Computed values

Calculations on Pd8Sn3 [C2/m] with HLE17 yield a density of states within about 0.4 eV of the Fermi level of 0.360 states/eV per atom. With HSE06, we obtain for WCu₄ [C2/m] a density of states within about 0.4 eV of the Fermi level of 0.343 states/eV per atom. With HSE06, we obtain for a neutral nitrogen interstitial in Sr₂Cu₄GeAs₃ [P4̄m2] (30-site supercell) a density of states within about 0.4 eV of the Fermi level of 0.248 states/eV per atom. Calculations on Mg₂RhBiO₆ [R3] with PBEsol yield a density of states within about 0.4 eV of the Fermi level of 0.360 states/eV per atom.